Simulation summary

Q: What does HSE06 give for Ca₄GeTe₃S₂ (P1)?
A: The onset of strong absorption (10 per μm) is 3.258 eV, the reflectance at 589 nm is 21.87 %, the extinction coefficient at 589 nm is 0.000, the refractive index at 193 nm is 1.980 and the extinction coefficient at 193 nm is 1.861.

Task: estimate the HSE06 result for the (10-11) facet of Mn-Ga compound Mn₃Ga₄ (R-3m) (3.5-Å-thick slab).
Answer: net magnetic moment 1.62 μB per atom

Q: What does SevenNet-0+D3(BJ) (machine-learned potential) give for CdZnBa₂O₂S₂ (Cm)?
A: The shear modulus (Hill average) is 19.63 GPa, the Young's modulus (Hill average) is 52.73 GPa, the highest zone-centre vibration of the computed cell is 523.8 cm⁻¹, the energy of mixing from BaCdOS and BaZnOS in the P63mc structure is -0.327 meV/atom, the Poisson's ratio (Hill average) is 0.343 and the longitudinal speed of sound in a polycrystal is 4.057 km/s.

Q: What does PBEsol give for Se substituting for Bi in iridium silver bismuth oxide (IrAgBi₂O₈) (P2/m) (substituted fraction x = 1/4)?
A: The substitution energy is 1.79 eV.

Task: estimate the PBEsol result for Ta2Co12AlGa (I4/mmm).
Answer: formation energy -0.20 eV per atom

Task: estimate the r2SCAN result for a neutral Te vacancy defect (next to 3 La, 2 Sc and 1 Y) in lanthanum yttrium scandium telluride (La₃Y₂ScTe₆) (C2/m) (36-atom host supercell).
Answer: density of states within about 0.4 eV of the Fermi level 0.688 states/eV per atom

Task: estimate the LDA result for Fe substituting for Al (site 2 of 2) in indium aluminum arsenide (In₃AlAs₄) (Cm) (substituted fraction x = 1/6) (remark: doubtful: the moment doesn't fit the electron count, so bands are partly filled on this k-mesh).
Answer: calculated gap between filled and empty levels 0.000 eV

Q: What does SOGGA11-X give for lanthanum tantalum oxide (LaTaO₄) (P2/c)?
A: The calculated band gap is 7.74 eV.